DFT-LDA predicts that Ge replacing Si (Ge_Si) in Zr3Si3N8 in R3, No. 146 (1-in-6 replacement) (remark: doubtful: it includes the strain energy of another functional's geometry) has an energy of substitution of 1.76 eV.
r2SCAN meta-GGA predicts that Re replacing W (Re_W) (next to 6 Ge and 4 Si) in WSiGe in Pmmn, No. 59 (1-in-8 replacement) has an energy of substitution of 0.11 eV.
PBE+D3 gives Se replacing As (Se_As) (site 1 of 4) in ordered GaP0.2As0.8 in Cm, No. 8 (1-in-20 replacement) (remark: doubtful: it includes the strain energy of another functional's geometry) an energy of substitution of 0.06 eV.
PW91 predicts that La replacing Ba (La_Ba) in BaScGeH in P-6m2, No. 187 (1-in-8 replacement) (remark: doubtful: it includes the strain energy of another functional's geometry) has an energy of substitution of 0.15 eV.
PET-OMat-S (machine-learned potential) predicts that Br replacing Te (Br_Te) (site 3 of 3) in ordered RbTe0.5S0.5 in P3, No. 143 (1-in-9 replacement) has an energy of substitution of -1.56 eV.
RPBE predicts that Pd at a substitutional site (Pd_Ni) in Ni (nickel) (1-in-27 replacement) (remark: doubtful: it includes the strain energy of another functional's geometry) has an energy of substitution of 0.20 eV.
r2SCAN meta-GGA gives Bi replacing Sn (Bi_Sn) in ordered Si0.5Ge0.25Sn0.25 in P-6m2, No. 187 (1-in-8 replacement) an energy of substitution of 0.99 eV.
PBE+D3(BJ) gives Nb replacing Mo (Nb_Mo) in TaMoS4 in P-6m2, No. 187 (1-in-4 replacement) an energy of substitution of -0.60 eV.
PET-OMAD-S (machine-learned potential) gives Ta replacing Nb (Ta_Nb) in TiNbSi2 in Immm, No. 71 (1-in-8 replacement) an energy of substitution of 0.23 eV.
MACE-MPA-0 (machine-learned potential) gives Al replacing Si (Al_Si) in ordered RuGe0.75Si0.25 in R3, No. 146 (1-in-4 replacement) an energy of substitution of -0.12 eV.
DFT (PBE) predicts that Pb replacing Al (Pb_Al) in ordered Ga0.75Al0.25N in Pm, No. 6 (1-in-4 replacement) (remark: doubtful: it includes the strain energy of another functional's geometry) has an energy of substitution of 5.60 eV.
DFT-LDA gives N replacing C (N_C) (site 6 of 6) in GeSi5C6 in P3m1, No. 156 (1-in-24 replacement) (remark: doubtful: it includes the strain energy of another functional's geometry) an energy of substitution of -0.68 eV.